formula & symmetry & experiment & method & remark & result \\
\hline
CoFe & R-3m & CoFe (Pm-3m): ordered moment = 2.9 μB (for Fe, ordered alloy, neutron diffraction and magnetometer) & rSCAN & doubtful: it relaxed to a cell whose proportions differ from the given one's by over 8% & N(E) within ~0.2 eV of EF 0.675 states/eV per atom; ⟨vF⟩ 4.205 10⁵ m/s; spin polarization near EF -63.70 %; largest local magnetic moment (spin contribution) 2.922 Bohr magnetons; energy relative to the Pmm2 phase 120.6 meV per atom \\
Ru3Pt & Pmm2 & - & LAK & - & computed band gap Eg 0.00 eV \\